First-principles data

Formula	Functional	Unrelaxed interfacial cleavage energy [J/m^2]	Interlayer spacing at the contact [Å]	Contact work function [eV]	Sheet-induced vacuum level shift [eV]
single-layer WSe₂ supported on Mg(0001)	r2SCAN+rVV10	0.335	3.153	3.945	0.202
monolayer phosphorene on Au(100)	r2SCAN+rVV10	1.077	2.491	5.176	-0.576